Calculated properties

Task: estimate the r2SCAN-D4//ωB97X-D3(BJ) result for electron-impact dissociative attachment of CoH(CO)4 gas forming Co(CO)4 and H⁻ (remark: not checked against measurements; the double hybrid and the other functionals disagree).
Answer: 0 K thermochemical limit for the reaction 2.00 eV

Task: estimate the ωB97M-V//ωB97X-D3(BJ) result for the dissociative (e,2e) reaction of gas-phase OsBr yielding Os⁺ and atomic Br (remark: not checked against measurements; includes a large, rough spin-orbit shift).
Answer: 0 K thermochemical limit for the reaction 11.43 eV

Q: What does CCSD(T)//ωB97X-D3(BJ) give for the gas-phase dissociative electron attachment e⁻ + SiH2(OiPr) → SiH2 + OiPr⁻ (remark: not checked against measurements)?
A: The 0 K thermochemical limit for the reaction is 1.98 eV.

Q: What does PBE0-D3(BJ)//ωB97X-D3(BJ) give for the gas-phase dissociative electron attachment e⁻ + Ge(OH)(OiPr) → Ge(OH) + OiPr⁻ (remark: not checked against measurements)?
A: The 0 K thermochemical limit for the reaction is 2.26 eV.

Q: What does B2GP-PLYP-D3(BJ)//ωB97X-D3(BJ) give for electron-impact dissociative attachment of ZrCl3(NH2) gas forming ZrCl2(NH2) and Cl⁻ (remark: not checked against measurements)?
A: The 0 K thermochemical limit for the reaction is 1.49 eV.

Q: What does ωB97M-V//ωB97X-D3(BJ) give for electron-impact dissociative attachment of MoF3Cl3 gas forming MoF2Cl3 and F⁻ (remark: not checked against measurements)?
A: The 0 K thermochemical limit for the reaction is -0.57 eV.

Q: What does CCSD(T)//ωB97X-D3(BJ) give for the gas-phase ion-pair dissociation e⁻ + SeH(CF3) → Se(CF3)⁺ + H⁻ + e⁻ (remark: not checked against measurements)?
A: The 0 K thermochemical limit for the reaction is 12.53 eV.

Q: What does CCSD(T)//ωB97X-D3(BJ) give for the gas-phase dissociative electron attachment e⁻ + TiCpF → TiF + Cp⁻ (remark: not checked against measurements)?
A: The 0 K thermochemical limit for the reaction is 2.89 eV.